We ran DFT (LDA) on neutral Se_I (3-fold site) in Sb2SSeI2 (space group #6) (24-atom supercell) and found that its calculated widest band gap in the vicinity of the Fermi level is 0.795 eV and its calculated energy gap between occupied and unoccupied states is 0.000 eV.

We ran PET-OMAD-S+D3(BJ) (machine-learned potential) on Cd2ZnS2Te(11-20) (space group #156) (slab thickness = 6.2 Å) and found that its surface energy per unit area is 0.49 J/m2.

We ran r2SCAN+SOC on the (10-11) surface of Ti2Au2C (space group R-3m) (10.5 Å film) and found that its electron work function is 3.80 eV.

When In3Se2S2(001) (space group #12) (slab thickness = 13.3 Å) is calculated with MS-B86bl (remark: doubtful: it includes the strain energy of another functional's geometry), the surface energy per unit area is 0.12 J/m2.

When Ca2Pd2Cu(100) (space group #43) (slab thickness = 9.6 Å) is calculated with DFT-PBEsol, the electron work function is 3.35 eV.

When Al_Mg in MgTiGa2 (space group #123) (substitution level 1/8) is calculated with DFT-PBEsol, the density of states N(E) averaged over approximately EF ± 0.4 eV is 0.447 states/eV per atom.

When Sc2NbZn (space group P4/mmm) is calculated with r2SCAN+SOC, the E_form is -0.12 eV atom⁻¹.

When Ag3Al5 (space group #1) is calculated with DFT-PBEsol, the density of states N(E) averaged over approximately EF ± 0.4 eV is 0.286 states/eV per atom.

When LaRu(11-20) (space group #194) (slab thickness = 7.3 Å) is calculated with HISS, the density of states N(E) averaged over approximately EF ± 0.2 eV is 0.514 states/eV per atom.

When In_Cd in RaCd2Sb2 (space group #164) (substitution level 1/12) is calculated with hybrid DFT (HSE06), the calculated energy gap between occupied and unoccupied states is 0.000 eV.

We ran HSE12 on a sheet of Zr2Sn2S7Se (space group Pm) (1 layer) and found that its CBM depth below vacuum is 5.94 eV.

We ran DFT-PBEsol on neutral H_i in Au5Al (space group #189) (36-atom supercell) and found that its density of states N(E) averaged over approximately EF ± 0.4 eV is 0.301 states/eV per atom.